Simulation summary

Mg2ScPd3 [P4/mmm], +1.5% uniaxial strain along [110] | HSE | lowest optical phonon at the zone centre (negative if imaginary) 83.30 cm⁻¹
In2Ga3P3As2 [R3m] | rev-vdW-DF2 (remark: doubtful: the gap is so narrow that the bands may be crossed or inverted) | computed smallest direct gap 0.059 eV
Pt2ZrS4Te2 [P3m1], on the lattice of Hf2ZrS4Te2 | HSE | computed band gap 0.00 eV
Ru5Mo [P-62m] | PBEsol+DMFT | largest lasting moment of a d shell in the paramagnet 0.098 μB | largest instantaneous moment of a d shell 1.776 μB | mass enhancement of the quasiparticles 1.167